Simulation summary

When Se substituting for Sb in AuSnSb (P213) (1 in 8) is calculated with DFT-HSE06, the ΔE_sub is -0.2 eV.
We ran DFT-HSE06 on B3P2As (P3m1) and found that its calculated band gap is 1.8 eV.
We ran HISS on Rb₅Au₃O₂ (100) (No. 55) (t_film = 7.3 Å) and found that its calculated direct gap E_g,dir is 2.363 eV.
When PbCdSn₂Se₄ (No. 12) is calculated with PET-MAD-S 1.6 (machine-learned potential), the enthalpy of formation is -0.5 eV/atom.
When a neutral S vacancy defect (site 4 of 6) in CdZn₅S₆ (No. 8) (48-atom supercell) is calculated with N12-SX (remark: doubtful: the step to a band edge, which was taken from another method's bands, may not hold here), the calculated maximum bandgap in the neighbourhood of the Fermi energy is 3.425 eV and the calculated energy gap between occupied and unoccupied states is 3.425 eV.
We ran PET-OMat-S (machine-learned potential) on the (110) surface of Y3Ru2Zn (P4/mmm) (7.2 Å film) and found that its surface energy σ is 1.3 J m⁻².
We ran HISS on GaAlNAs (100) (No. 31) (t_film = 5.2 Å) and found that its calculated band gap is 1.9 eV.
We ran vdW-DF-cx on PdNiZnIn (110) (No. 216) (t_film = 10.9 Å) and found that its density of states N(E) averaged over approximately E_F ± 0.2 eV is 0.505 states/eV per atom.